DFT results

Q: What does r²SCAN ΔSCF on r²SCAN+rVV10 geometries give for a C atom (bonded to 3 H and C) of intact adsorbed BuOH on Mo(110) surface with a 1/2 ML (2×1) oxygen overlayer in threefold sites (surface coverage 0.89 nm⁻²) (remark: not checked against measurements)?
A: The initial-state part of the C 1s shift (relative to C bonded to 3 H and C in gaseous BuOH, after adding the adsorbate-free surface's work function) is 0.95 eV.

Task: estimate the r²SCAN+rVV10 result for a top Hf atom (originally bonded to 5 F and 1 O) carrying 4 hfac (the surface has 4 F fewer) on amorphous HfO2 with 6.7 F per nm² (1.19 nm² cell) (remark: a state may be metastable; crowded by its periodic images; one patch of a glass that a learned potential made; the surface is metastable, as it has a lower form).
Answer: atoms-in-molecules (AIM) Bader charge of Hf 2.79 e, Q_Bader(ligands, total) -3.08 e, Δz(Hf), outward positive 1.06 angstrom, shortest Hf–surface bond length 1.90 angstrom and number of surface bonds retained by the Hf atom 2

Q: What does TASK give for vacant N site near the boundary between SiO2 and GaN(1-100) (GaN side of interface 2, depth 1.8 Å, 4 Ga first neighbours) (remark: one site in one model; the defect moves or rebonds away from this site; a charge may be bound only by the small cell; the same calculation in HSE06 missed its lab check)?
A: The effective Hubbard correlation energy U of the defect at charge +2 is 1.42 eV and the effective Hubbard correlation energy U of the defect at charge +1 is 3.83 eV.

Task: estimate the r²SCAN+rVV10//rev-vdW-DF2 result for CH3C* + O* -> CH2C* + OH* on Ru (10-11) (remark: the same calculation in rev-vdW-DF2 missed its lab check).
Answer: reaction barrier referenced to the separately adsorbed reactants 1.55 eV

Task: estimate the PBE0-D3(BJ)//ωB97X-D3(BJ) result for the gas-phase dissociative electron attachment e⁻ + SnMe(SiH3) → Sn(SiH3) + CH3⁻ (remark: not checked against measurements).
Answer: Eth (thermochemical, 0 K) 2.30 eV

Q: What does HSE06-D3(BJ)//r²SCAN+rVV10 give for an inhibitor layer of hexafluoroacetylacetone (enol) (bound by Hhfac + OH* → C5HO2F6* + H2O) on methyl-terminated amorphous SiO2 with residual OH (2.8 Si-CH3 and 1.4 OH per nm²), a model of SiOCH (A = 1.45 nm² per cell) (remark: r2SCAN+rVV10 missed its lab check on layers' densities and losses; another form might fill its gaps; one patch of a glass that a learned potential made; the slab may have a lower form; this layer may not form)?
A: The incremental reaction energy per molecule from 0 to 0.7 molecules per nm² is 0.13 eV and the incremental reaction energy per molecule from 0.7 to 1.4 molecules per nm² is 1.06 eV.

Q: What does rev-vdW-DF2 give for the reaction SiN(C(CH3)(NCH3))(CH3)* → Me-amd* + Si* on Ni(111) (Me-amd: N,N'-dimethylacetamidinate)?
A: The N-Si bond length in the transition state (breaking bond) is 2.38 angstrom, the modulus of the imaginary harmonic frequency of the transition structure on a rigid slab is 132 cm⁻¹, the net adsorbate charge at the transition state from Bader analysis is 0.21 e and the ΔZPE‡ (forward) is -0.04 eV.

Task: estimate the HSE06 on r²SCAN+rVV10 geometries result for polar orthorhombic (space group No. 29) ZrO2 co-substituted with Gd (6.25% of cation sites) and Ce (3.12% of cation sites) plus compensating O-site vacancies (1.56% of O sites) (fully relaxed, single Zr29Gd2CeO63 SQS) (remark: not checked against measurements; 4f levels left out).
Answer: calculated bandgap (counting any defect levels) 3.60 eV

Task: estimate the r²SCAN ΔSCF on r²SCAN+rVV10 geometries result for a C atom (bonded to 3 H and C) of intact adsorbed acetic acid on clean RuAl(110) (surface coverage 1.00 nm⁻²) (remark: not checked against measurements).
Answer: work-function-corrected C 1s BE shift (adsorbate-free surface Φ added) relative to C bonded to 3 H and C in gas-phase AcOH -1.77 eV, C 1s BE shift due to initial-state effects (reference: C attached to 3 H and one other C in an isolated AcOH molecule, after addition of the work function of the surface without adsorbate) 0.59 eV and screening contribution to the C 1s binding energy shift with respect to C bound to 3 H and C in gaseous AcOH (adsorbate-free surface work function added) -2.36 eV

Q: What does scalar-relativistic CCSD(T) give for the Sc–Ir pair (neutral atoms, isolated) (lowest electronic state found, head-on collision, vs. center-of-mass energy) (remark: not checked against measurements)?
A: The minimum internuclear distance at a collision energy of 300 eV is 0.847 angstrom.

Q: What does r²SCAN give for an O atom (bonded to 1 In, 1 Ga and 1 Zn; 2.79 Å from the defect) at interstitial H (charge -1; as H on metal; nearest metals Zn at 1.6 Å, In at 2.1 Å, Ga at 2.3 Å, Ga at 2.9 Å and Ga at 3.0 Å) in melt-quenched amorphous InGaZnO4 (quench rate 270 K/ps) (remark: such values missed their lab check; a learned potential made the glass; usually not the lowest form at this charge)?
A: The NQCC C_Q for ¹⁷O is 3.81 MHz and the ηQ is 0.53.

Q: What does r²SCAN-D4//ωB97X-D3(BJ) give for gaseous SnF4(PH3) (name: tetrafluoro(phosphine)tin) (remark: not checked against measurements)?
A: The vertical ionization energy is 11.46 eV, the adiabatic IP (cation fragments into a weakly bound complex) is 9.85 eV, the vertical EA is 0.72 eV, the adiabatic EA with the anion optimized to a complex of weakly interacting fragments is 2.11 eV and the E(neutral) − E(anion) at the optimised anion geometry (weakly bound fragments) is 4.09 eV.

Q: What does r²SCAN give for a Ga atom (neighbours O at 1.84, 1.84, 1.86 and 1.92 Å; nearest metal Ga at 3.03 Å; 3.19 Å from the defect) at an O vacancy (charge +1; the missing O was bonded to 2 Ga and 1 Zn; nearest metals Ga at 1.8 Å, Ga at 2.1 Å, Zn at 2.4 Å, Ga at 2.8 Å and Ga at 3.2 Å) in amorphous GaZnO_x (Ga/Zn = 5/1) (remark: a learned potential made the glass; this form is never the stable one in HSE06)?
A: The Ns↑ − Ns↓ in the atom's PAW sphere is 0.005 electrons, the p-projected spin density integrated over the atomic PAW sphere is -0.001 electrons and the d-orbital spin population in the atom's PAW sphere is 0.000 electrons.

Task: estimate the r²SCAN+rVV10 result for the etch step (*N)2GeF2 + HF(g) + H2O(g) → (*N)GeF3···*NH + H2O(g) (HF adding across the Ge-N back bond, with H2O as the proton's relay; once the site has reacted with 1 HF; Ge in place of the reacting Si atom; the site also has a dative bond to *NH2) on NH2/NH-terminated β-Si3N4(0001) (6.0 NH2/nm², 6.0 NH/nm²) (simulation cell of 1.50 nm²).
Answer: ZPE correction to the transition-state energy relative to the separated reactants 0.04 eV and change in zero-point energy from isolated reactants to isolated products 0.14 eV

Q: What does rev-vdW-DF2 give for the band of the Al-N stretch of NH2 bonded to Al (mixed with the motion of the slab's own bonds; the lower in wavenumber of 2 such; 2 modes per cell) at the reacting site before the step N-H* + MoO2Cl2 → N-MoO2Cl* + HCl on NH2/H-terminated AlN(10-10) (one NH2 on each surface Al, one H on each surface N) (in-plane cell area of 0.9 nm²)?
A: The intensity-weighted centroid of the harmonic frequencies is 692 cm⁻¹.

Task: estimate the rev-vdW-DF2//r²SCAN+rVV10 result for the reaction Ge2H6(g) → GeH3* + GeH3* (dissociative adsorption) at two top atoms that surface each other across a trough (bare Si and bare Si) on hydrogen-passivated silicon (110) surface outside the reaction site (A = 1.25 nm² per surface cell) (remark: not checked against measurements).
Answer: adsorption energy of the reactant before it reacts (negative values mean binding) -0.50 eV and overall reaction energy, from the separated reactants to the product -2.33 eV